| Crystal | Space group | Case | Functional | Result |
|---|---|---|---|---|
| trigonal Yb2O2(CN2) | P-3m1 | at 600 K | r2SCAN meta-GGA | median mean free path Λ of thermal energy carriers 11 nm; median group velocity of heat-carrying phonons 2.5 km/s; median lifetime of heat-carrying phonons 4.1 ps |
| orthorhombic Ba5Ga4Te4S7 | Imm2 | - | r2SCAN+rVV10 and r2SCAN | ν of the strongest IR band 196 1/cm; infrared intensity IIR of the strongest IR-active phonon 762 km/mol; total integrated IR intensity 5649 km/mol; highest polar longitudinal optical phonon frequency 393 1/cm |
| cubic Ba2LaAuO6 | Fm-3m | conduction-band electrons | r2SCAN + SOC | absolute Seebeck coefficient S(T = 600 K) at doping level N = 1e+18 cm⁻³ -687 μV/K; absolute Seebeck coefficient S(T = 600 K) at doping level N = 1e+19 cm⁻³ -488 μV/K; absolute Seebeck coefficient S(T = 600 K) at doping level N = 1e+20 cm⁻³ -290 μV/K; absolute Seebeck coefficient S(T = 600 K) at doping level N = 1e+21 cm⁻³ -98 μV/K |
| MgRh2RuO6 | R3 | - | r2SCAN meta-GGA | average phonon frequency of the Mg atoms 329 1/cm; average phonon frequency of the Rh atoms 238 1/cm; average phonon frequency of the Ru atoms 243 1/cm; average phonon frequency of the O atoms 478 1/cm |
| Hf3Ir5B2 | P4/mbm | holes | HSE06 + SOC | absolute Seebeck coefficient S(T = 600 K) at doping level N = 1e+18 cm⁻³ 0 μV/K; absolute Seebeck coefficient S(T = 600 K) at doping level N = 1e+19 cm⁻³ 0 μV/K; absolute Seebeck coefficient S(T = 600 K) at doping level N = 1e+20 cm⁻³ -1 μV/K; absolute Seebeck coefficient S(T = 600 K) at doping level N = 1e+21 cm⁻³ -2 μV/K |
| monoclinic NaH2AsO4·H2O | P21/m | - | r2SCAN+rVV10 | As a-axis RMS displacement at 298 K 0.114 angstrom; rms vibrational amplitude of As in the b direction at 298 K 0.103 angstrom; r.m.s. amplitude of thermal vibration of As along the c-axis at T = 298 K 0.100 angstrom; O a-axis RMS displacement at 298 K 0.142 angstrom; rms vibrational amplitude of O in the b direction at 298 K 0.134 angstrom; r.m.s. amplitude of thermal vibration of O along the c-axis at T = 298 K 0.128 angstrom |
| rhombohedral SrMgSe2 | R-3m | at 300 K | r2SCAN+rVV10 | 3rd-order/2nd-order force ratio in percent for thermal displacements with classical statistics 19; percentage share of four-phonon interactions in the scattering of heat-conducting phonons 12; off-diagonal contribution to lattice thermal conductivity in percent 4 |
| CuAl2CrTi2S8 | Cm | at 600 K | r2SCAN meta-GGA | upper cut-off frequency enclosing 50% of the integrated spectral thermal conductivity κ(ω) 52 1/cm; upper cut-off frequency enclosing 90% of the integrated spectral thermal conductivity κ(ω) 98 1/cm |